amorphous InGaZnO4 of low density (5.53 g/cm³), Ga atom (bonded to 4 O; 2.94 Å from the defect) at interstitial H (charge -1; as a hydroxyl; nearest metals Zn at 2.4 Å, Zn at 2.4 Å, Ga at 2.5 Å, In at 2.9 Å and Ga at 2.9 Å) by r2SCAN meta-GGA (remark: not checked against measurements; a learned potential made the glass; metals trap two of the electrons, and in HSE06 such forms are almost never as stable as charge +1; includes a lasting rearrangement of the glass; without the cell's charged background, about 0.2 eV higher per unit of positive charge; with the core hole its sign may differ) => initial-state Ga 1s binding-energy shift (relative to its element's mean in the defect-free film) -0.33 eV, initial-state Ga 1s binding-energy shift (relative to the same atom without the defect) 0.00 eV